Computed values

Within r²SCAN, the (10-14) surface of ScTaC2 [R-3m] (slab: large) is found to have a NH3 adsorption energy (r2SCAN) of -0.78 eV.

A (111)-oriented surface of Cu7Pt12Pd12Ir [P4/mmm, tetragonal] was studied in r²SCAN, where its NH3 adsorption energy (r2SCAN) equals -1.58 eV and its H2O adsorption energy minus NH3 adsorption energy with the r2SCAN meta-GGA functional equals 0.83 eV.

Within r²SCAN, a (0001)-oriented surface of Pd3Ni13B [R-3m, rhombohedral] (slab: large) is found to have a NH3 adsorption energy (r2SCAN) of -1.45 eV.